Computed values

r2SCAN+rVV10 on rescaled r2SCAN geometries predicts that interstitial F in HfB2 in P6/mmm (most stable site, F next to 3 Hf and 8 B, F taken from F2 gas) (remark: not checked against measurements) has a heat of solution without zero-point correction of 3.00 eV and an E$_{sol}$ incl. r2SCAN ZPE of 3.07 eV.

RPBE on r2SCAN geometries gives a substitutional Y impurity at the Mo site (YMo) in MoP in #187 (element-rich limits at μ$_i$ = μ$_i$(pure element) or where a vacancy formation energy reaches zero, other compounds neglected) (remark: not checked against measurements) an Y impurity formation energy in the Mo-rich limit, referenced to bulk Y of 0.52 eV and an Y impurity formation energy in the P-rich limit, referenced to bulk Y of -0.73 eV.

RPBE on rescaled r2SCAN geometries gives S trapped at a vacancy of Si in TiSi2 in Cmcm (the lowest of the inequivalent Si sites, S next to 8 Si and 4 Ti, including the vacancy's formation, S taken from H2S with release of H2, removed Si referred to the pure element) (remark: not checked against measurements) a heat of solution without zero-point correction of 1.35 eV and an E$_{sol}$ incl. r2SCAN ZPE of 1.26 eV.

optB86b-vdW on r2SCAN geometries predicts that a substitutional Be impurity at the Ir site (BeIr) in IrSi in #62 (element-rich limits at μ$_i$ = μ$_i$(pure element) or where a vacancy formation energy reaches zero, other compounds neglected) (remark: not checked against measurements) has a Be impurity formation energy in the Ir-rich limit, referenced to bulk Be of 0.89 eV and a Be impurity formation energy in the Si-rich limit, referenced to bulk Be of -0.41 eV.